Computed values

[RPBE//rev-vdW-DF2] reaction Zr(CH3O)(MeCp)2(CH3)* + H* → Zr(MeCp)2(CH3)* + CH3OH* on Si-terminated ZrSi2(021) (axes c < a < b) (remark: this method puts whole depositions too far uphill): reaction energy for separately adsorbed reactants and products = 1.43 eV
[harmonic transition-state theory on RPBE//rev-vdW-DF2] H2O2* → OOH* + H* on Rh(111) at a MeCp precoverage of 1.9 nm⁻², cell cross-section 1.57 nm^2: log10(k_1/s⁻¹), forward step, T = 200 °C = 8.2, log10(k_1/s⁻¹), forward step, T = 300 °C = 9.0, log10(k_1/s⁻¹), forward step, T = 400 °C = 9.6
[r2SCAN] orthorhombic dinickel silicide (Ni2Si) (Pnma, no. 62), free-standing wire, 1.05 nm across and running along [010],, Ni20Si10 per period, 30 atoms in total: proportion of bulk bonds up to 2.78 Å long missing from the unrelaxed as-cut structure = 23 %, fraction of undercoordinated atoms in the ideal bulk-cut structure = 67 %
[r2SCAN molecular dynamics] GaN(10-10) fully terminated with OH on the top Ga atoms and H on the top N atoms, one per atom, recoil ejection of NH from the surface, recoil: 8.318 eV to whole NH, direction: outward normal, N-Ga bonds to surface: 3, depth of group's N below highest atom: 2.22 Å, cell: 0.99 nm², temperature: 0 K, one trajectory: potential energy gained by the system at time 108.05 fs = 7.14 eV, potential energy gained by the system at time 131.03 fs = 6.67 eV, potential energy gained by the system at time 149.52 fs = 6.59 eV, potential energy gained by the system at time 168.84 fs = 6.80 eV, potential energy gained by the system at time 187.89 fs = 6.94 eV
[transition-state theory on rev-vdW-DF2 with r2SCAN+rVV10's prefactor] isolated Sn adatom on clean β-Si3N4(0001) (remark: the same calculation in r2SCAN+rVV10 missed its lab check on barriers; the surface is metastable, as it has a lower form): single-path hopping rate in the most favorable direction at 25 °C = 0.045 s⁻¹, single-path hopping rate in the most favorable direction at 100 °C = 26 s⁻¹, single-path hopping rate in the most favorable direction at 250 °C = 36000 s⁻¹, single-path hopping rate in the most favorable direction at 400 °C = 2e+06 s⁻¹
[HSE06] diamond-cubic Ge (Fd-3m), S on Ge's site next to interstitial O, in its lowest form at each charge: trace of the relaxation volume tensor for q = +2, E_F at the VBM = 16.2 Å3, relaxation volume for q = +2, E_F at the CBM = 32.6 Å3, minimum dE_f/dε over defect orientations for biaxial tensile strain in the (001) plane, q = +2, E_F at the VBM = -98 meV/%, upper bound over defect orientations of the formation energy change per unit tensile biaxial strain in the (001) plane, charge +2, Fermi level at VBM = -94 meV/%, minimum ∂E_form/∂ε over orientations, uniaxial tension along [110] with lateral relaxation, charge state +2, Fermi level at E_v = -86 meV/%, maximum strain derivative of the defect formation energy over orientations, uniaxial tension along [110], charge state +2, Fermi level at the VBM = -6 meV/%
[HSE06] B-for-C substitution at a C dangling bond with three Si back-bonds near the Al2O3/4H-SiC(0001) interface, 1.1 Å deep in 4H-SiC, interface 2, C-face (000-1) 4H-SiC/Al2O3 (remark: one site in one model): total spin moment in charge state -1 = 1 Bohr magnetons, shortest bond length of the B atom, to Si, charge state -1 = 1.917 angstrom, IAO charge on the boron atom (q = -1) = -0.91 e, maximum on-site spin moment from Hirshfeld partitioning, on B, charge state -1 = 0.43 Bohr magnetons
[PBEsol] cubic aluminum (Al) (Fm-3m, no. 225), random substitution of aluminum by tungsten, 5.8 for every 100 atomic sites of the perfect crystal: shortest W–W distance = 2.72 angstrom, smallest separation between any tungsten atom and its nearest aluminum neighbour = 2.69 angstrom, shortest Al–Al distance = 2.64 angstrom
[binary-encounter-Bethe (BEB) theory on G0W0 levels//ωB97X-D3(BJ)] gaseous BMe3(SMe2), name: (dimethyl sulfide)trimethylboron (remark: not checked against measurements): electron-impact ionisation rate coefficient for Maxwellian electrons at kT = 2 eV = 5.5e-16 m³/s, electron-impact ionisation rate coefficient for Maxwellian electrons at kT = 3 eV = 4.7e-15 m³/s, electron-impact ionisation rate coefficient for Maxwellian electrons at kT = 5 eV = 3.1e-14 m³/s, electron-impact ionisation rate coefficient for Maxwellian electrons at kT = 10 eV = 1.6e-13 m³/s
[r2SCAN] cuprite (copper(I) oxide), complex of substitutional Mg on the Cu site and substitutional Na on the Cu site, charge +1, atom: Mg with 4 O at 1.96 to 2.07 Å, part of the defect: ground-state Bader charge of Mg = 1.68 e
[PBEsol ΔSCF on r2SCAN+rVV10 geometries] Mo(110), with half a layer of O in threefold hollows (2×1), C atom (in C3H8N; bonded to 2 H, N and C) of reacted Hf(NEtMe)4 (split into C9H24HfN3 (on Mo and O) and C3H8N (on Mo)), coverage 0.55 per nm² (remark: not checked against measurements; other products may be lower): core-level C 1s binding-energy shift (relative to C bonded to 2 H, N and C in gaseous Hf(NEtMe)4, after adding the adsorbate-free surface's work function) = -0.51 eV
[r2SCAN+rVV10] Cl-covered In0.5Ga0.5As(110) at a coverage of 8.2 Cl atoms/nm², starting from the clean surface, 1.46 nm^2 surface supercell (remark: a rebuilt layer, which a real surface needn't reach; the alloy is an ordered stand-in): avg. Bader partial charge, added Cl on 1 Ga = -0.59 e, mean Cl-Ga bond length for added chlorine bonded to 1 Ga = 2.164 angstrom